Calculated properties

Formula  Symmetry  System  Functional  Remark  Result
Ba2 O3  I4_1md  -  DFT-PBE  doubtful  direction-averaged hole mass m_h (harmonic mean) 1.691 m₀
In4 S3 Se1  P1  biaxial ε_∥ = +0.75%, (001) plane  r2SCAN+D4  -  direction-averaged hole mass m_h (harmonic mean) 0.395 m₀
NaLaScNbO6  C2/m  +1% uniaxial strain along [100]  DFT-PBEsol  doubtful  direction-averaged hole mass m_h (harmonic mean) 2.747 m₀
titanium orthosilicate  P321  -  DFT-PBE  -  direction-averaged hole mass m_h (harmonic mean) 1.620 m₀
Y3LuO6  R3  -  DFT (LDA)  doubtful  direction-averaged hole mass m_h (harmonic mean) 1.950 m₀
Au2 S3 Sn1  Cc  -  DFT-PBE  doubtful  direction-averaged hole mass m_h (harmonic mean) 1.053 m₀
Cl7 Ga4  R-3m  at p = 4 GPa  DFT-PBEsol  -  direction-averaged hole mass m_h (harmonic mean) 1.644 m₀
Hf3SnO8  Pm-3m  -  DFT (r2SCAN)  -  direction-averaged hole mass m_h (harmonic mean) 0.908 m₀
La1 O8 Sc1 Ta2  Cm  -  DFT-PBEsol  -  direction-averaged hole mass m_h (harmonic mean) 4.164 m₀
Ge1 Mg2 O6 Ti1  R3  -  DFT-PBE  -  direction-averaged hole mass m_h (harmonic mean) 1.583 m₀
Ga2AlN3  P63mc  -  optB88-vdW  -  direction-averaged hole mass m_h (harmonic mean) 0.547 m₀
Ga1 In1 O3  C2/m  -  rSCAN  doubtful  direction-averaged hole mass m_h (harmonic mean) 1.698 m₀
CuAlSiO4  I212121  at 3 GPa  TPSS  doubtful  direction-averaged hole mass m_h (harmonic mean) 6.176 m₀
lutetium orthoniobate  P-4m2  -  SCAN  -  direction-averaged hole mass m_h (harmonic mean) 1.497 m₀
Al5 Ga1 Sb6  Cm  -  GLLB-SC  -  direction-averaged hole mass m_h (harmonic mean) 0.184 m₀
Li2 Nb1 O6 Ta1  R3  applied [0001]–[1-100] shear of +2.4%  DFT-PBE  doubtful  direction-averaged hole mass m_h (harmonic mean) 1.849 m₀
Mo2Se3Te  P3m1  -  DFT-PBE  -  direction-averaged hole mass m_h (harmonic mean) 1.196 m₀
Ge2 Hf1 N8 Si3  C2  biaxial ε_∥ = -3%, (001) plane  rSCAN  doubtful  direction-averaged hole mass m_h (harmonic mean) 1.401 m₀
B2 Nb2 O7 S1  Cm  biaxial ε_∥ = -1%, (010) plane  DFT-PBEsol  -  direction-averaged hole mass m_h (harmonic mean) 1.256 m₀; strain energy E_s 3.241 meV/atom; average in-plane stress (tensile positive) -4.795 GPa
orthorhombic ZnSiN2  Pna21  +1% uniaxial strain along [100]  optB88-vdW  -  direction-averaged hole mass m_h (harmonic mean) 1.191 m₀; strain energy E_s 0.954 meV/atom; σ (uniaxial, tension positive) 2.933 GPa
Na2 Nb1 O6 Ta1  P4/mmm  -  r2SCAN+rVV10  doubtful  direction-averaged hole mass m_h (harmonic mean) 1.619 m₀
SnSiO4  C2  +3% biaxial strain in the (100) plane, other dimensions held  DFT-PBE  -  direction-averaged hole mass m_h (harmonic mean) 1.706 m₀; strain energy E_s 5.709 meV/atom; average in-plane stress (tensile positive) 1.997 GPa
H2 N1 Na1  P4_2/ncm  -  PBE+D3(BJ)  doubtful  direction-averaged hole mass m_h (harmonic mean) 2.538 m₀
Cd3 O8 Pb5  Imm2  -  DFT (LDA)  doubtful  direction-averaged hole mass m_h (harmonic mean) 2.606 m₀